Calculated properties

| formula | space group | case | functional | calculated band gap [eV] |
|---|---|---|---|---|
| MnIn12 | Im-3 | at 2 GPa | vdW-DF-cx | 0.0 |
| C4H12Si | Pnma | at a pressure of 4 GPa | rVV10 | 6.2 |